crystal & space group & system & method & remark & result \\
\hline
half-Heusler BiPtY & - & +2% uniaxial strain along [111], other dimensions held & PET-MAD-S 1.6+D3(BJ) (machine-learned potential) & - & lowest zone-center optical phonon frequency (negative if imaginary) 105.2 1/cm \\
MnFe3 intermetallic & C2/m, #12 & - & PET-OMat-S (machine-learned potential) & - & lowest zone-center optical phonon frequency (negative if imaginary) 113.7 1/cm \\
SiGe3 & P-4m2 & +2.4% biaxial strain in the (001) plane & GGA-PBE & - & lowest zone-center optical phonon frequency (negative if imaginary) 85.95 1/cm \\
ruthenium silicide (RuSi2) & Fm-3m, #225 & on the lattice of CoSi2 & optB88-vdW & - & lowest zone-center optical phonon frequency (negative if imaginary) 369.1 1/cm \\
YLi3 & Fm-3m & - & PW91 & - & lowest zone-center optical phonon frequency (negative if imaginary) 215.7 1/cm \\
ruthenium oxide (RuO2) & P4_2/mnm, #136 & at 9 GPa & GGA-PBEsol & - & lowest zone-center optical phonon frequency (negative if imaginary) 159.3 1/cm \\
molybdenum sulfide (MoS2) & - & nanosheet, +0.75% uniaxial strain along a shortest lattice vector & non-SCC DFTB+LJ (tight binding) & - & lowest zone-center optical phonon frequency (negative if imaginary) 479.3 1/cm \\
BeCd2S2Se & P3m1, #156 & - & GGA-PBE & - & lowest zone-center optical phonon frequency (negative if imaginary) 29.91 1/cm \\
B2NP & P-6m2 & - & rVV10 & - & lowest zone-center optical phonon frequency (negative if imaginary) -177.8 1/cm \\
CGe2Pb2Sn & I-4m2, #119 & - & PET-OMAD-S (machine-learned potential) & - & lowest zone-center optical phonon frequency (negative if imaginary) 33.27 1/cm \\
magnesium iron fluoride (MgFeF4) & Cmmm, #65 & - & GGA-PBE & - & lowest zone-center optical phonon frequency (negative if imaginary) 48.11 1/cm \\
trigonal Te & P3_121, #152 & +0.75% biaxial strain in the (10-10) plane & PET-OMAD-S (machine-learned potential) & - & lowest zone-center optical phonon frequency (negative if imaginary) 71.27 1/cm \\
BrCl2Na3 & Immm, #71 & - & WC & - & lowest zone-center optical phonon frequency (negative if imaginary) 83.46 1/cm \\
YLuCl6 & C2 & +1% uniaxial strain along [100] & PBE+D3(BJ) & - & lowest zone-center optical phonon frequency (negative if imaginary) 48.81 1/cm \\
sodium nickel oxide (Na2NiO2) & Immm, #71 & +1% uniaxial strain along [100] & r²SCAN & - & lowest zone-center optical phonon frequency (negative if imaginary) 148.0 1/cm \\
CoZrP2 & P4/nmm & +2% uniaxial strain along [001] & GGA-PBE & - & lowest zone-center optical phonon frequency (negative if imaginary) 95.31 1/cm \\
ordered Ge1.5Si1.5N4 & P-6, #174 & -1% biaxial strain in the (0001) plane & PET-OMAD-S (machine-learned potential) & - & lowest zone-center optical phonon frequency (negative if imaginary) 92.73 1/cm \\
ordered In0.5Ga0.5Se & R3m, #160 & +4.5% uniaxial strain along [1-100] & DFT-LDA & - & lowest zone-center optical phonon frequency (negative if imaginary) 46.34 1/cm \\
1T-PtSe2 & P-3m1 & +0.8% biaxial strain in the (0001) plane & PBE+D3(BJ) & - & lowest zone-center optical phonon frequency (negative if imaginary) 157.8 1/cm \\
Al3CuS3Te2 & P-62m, #189 & - & PET-OMAD-S (machine-learned potential) & - & lowest zone-center optical phonon frequency (negative if imaginary) -53.29 1/cm \\
copper tin aluminum arsenide (CuSnAlAs2) & Pmmm, #47 & - & r²SCAN & - & lowest zone-center optical phonon frequency (negative if imaginary) -40.92 1/cm \\
Pb3HfTi2O9 & Cmmm & - & MACE-MPA-0 (machine-learned potential) & - & lowest zone-center optical phonon frequency (negative if imaginary) -179.9 1/cm \\
potassium lithium telluride (KLiTe) & P4/nmm, #129 & +2% biaxial strain in the (001) plane, other dimensions held & GGA-PBE & - & lowest zone-center optical phonon frequency (negative if imaginary) 66.91 1/cm \\
GeN2OSi & Cm, #8 & - & PET-OMat-S (machine-learned potential) & - & lowest zone-center optical phonon frequency (negative if imaginary) 211.9 1/cm \\
GaInSeTe & P-3m1, #164 & -1% biaxial strain in the (0001) plane & PBE+D3(BJ) & - & lowest zone-center optical phonon frequency (negative if imaginary) 17.73 1/cm \\
MgTiAgTl & F-43m & - & r²SCAN & - & lowest zone-center optical phonon frequency (negative if imaginary) 85.78 1/cm \\
Si6GeSn5 & P3m1 & - & GGA-PBEsol & - & lowest zone-center optical phonon frequency (negative if imaginary) 32.37 1/cm \\
CGe2Si & P-4m2, #115 & +1% uniaxial strain along [100] & GGA-PBEsol & - & lowest zone-center optical phonon frequency (negative if imaginary) 117.4 1/cm \\
cadmium copper tin oxide (Cd3CuSn2O8) & Pm, #6 & - & SevenNet-l3i5 (machine-learned potential) & - & lowest zone-center optical phonon frequency (negative if imaginary) 49.54 1/cm \\
sodium rhenium oxide (NaReO4) & I4_1/amd, #141 & - & GGA-PBEsol & - & lowest zone-center optical phonon frequency (negative if imaginary) -58.49 1/cm; relative permittivity εr (electronic contribution, averaged over directions) 2.515; direction-averaged n(0) 1.586; optical birefringence (extraordinary minus ordinary) 0.016 \\
cadmium mercury zinc telluride (CdHgZnTe3) & P3m1, #156 & -3.6% biaxial strain in the (0001) plane & GGA-PBE & - & lowest zone-center optical phonon frequency (negative if imaginary) -25.36 1/cm \\
perovskite KNiF3 & Pm-3m & +1.6% biaxial strain in the (001) plane, other dimensions held & GGA-PBEsol & doubtful & lowest zone-center optical phonon frequency (negative if imaginary) 129.7 1/cm \\